compound & system & theory & remark & lanthanum-139 principal hyperfine constant closest to zero [MHz] & ¹³⁹La A-tensor principal component (intermediate in magnitude) [MHz] & eigenvalue of the ¹³⁹La hyperfine interaction tensor with the largest absolute value [MHz] \\
\hline
hexagonal lanthanum oxide & Al-Zr pair (Al(La)–Zr(La)), charge 0, spin 1/2, about Cs symmetry, nucleus: La with 7 O at 2.40 to 2.65 Å, 4.01 Å from the atom with the most spin, mean of 2 alike & hybrid DFT (HSE06) & hardly checked against measurements for such a metal; this charge is never the stable one; the isotropic part lacks core polarization & 17.6 & 18.1 & 20.2 \\
zircon-type hafnium silicate & La-vacancy pair (La(Hf)–V(O)), charge 0, spin 1/2, about Cs symmetry, nucleus: La with 7 O at 2.30 to 2.46 Å, part of the defect, 3.57 Å from the atom with the most spin & hybrid DFT (HSE06) & this charge is never the stable one; the isotropic part lacks core polarization & 85.7 & 87.3 & 172 \\